DFT results

1. Tl₂AgPSe₄ in I4̄: r2SCAN + SOC spin splitting of the valence band 0.00 meV, valence-band spin-splitting coefficient α 0.07 eV Å, spin-splitting energy ΔE (CB) 83 meV
2. CH₃NH₃SnCl₃ in Pm: r2SCAN + SOC spin splitting of the valence band 26 meV, valence-band spin-splitting coefficient α 0.46 eV Å, spin-splitting energy ΔE (CB) 240 meV, coefficient α of the linear-in-k spin splitting in the conduction band 1.6 eV Å
3. K₃NaRe₂O₉ in P6₃/mmc: r2SCAN + SOC spin splitting of the valence band 0.00 meV, valence-band spin-splitting coefficient α 0.00 eV Å, spin-splitting energy ΔE (CB) 0.00 meV, coefficient α of the linear-in-k spin splitting in the conduction band 0.00 eV Å
4. Al₅As₃S₃ in Pmm2: r2SCAN + SOC spin splitting of the valence band 0.00 meV, valence-band spin-splitting coefficient α 0.15 eV Å, spin-splitting energy ΔE (CB) 0.00 meV
5. La₂PN in P2/c: r2SCAN + SOC spin splitting of the valence band 0.00 meV, valence-band spin-splitting coefficient α 0.00 eV Å, spin-splitting energy ΔE (CB) 0.00 meV, coefficient α of the linear-in-k spin splitting in the conduction band 0.00 eV Å
6. Fr2TlInF6 in Fm-3m: r2SCAN + SOC spin splitting of the valence band 0.00 meV, valence-band spin-splitting coefficient α 0.00 eV Å, spin-splitting energy ΔE (CB) 0.00 meV, coefficient α of the linear-in-k spin splitting in the conduction band 0.00 eV Å
7. Sr₆Mg₇H₂₆ in C2/m: r2SCAN + SOC spin splitting of the valence band 0.00 meV, valence-band spin-splitting coefficient α 0.00 eV Å, spin-splitting energy ΔE (CB) 0.00 meV, coefficient α of the linear-in-k spin splitting in the conduction band 0.00 eV Å
8. Ga₂SbSe₄ in P4/nnc: r2SCAN + SOC spin splitting of the valence band 0.00 meV, valence-band spin-splitting coefficient α 0.00 eV Å, spin-splitting energy ΔE (CB) 0.00 meV, coefficient α of the linear-in-k spin splitting in the conduction band 0.00 eV Å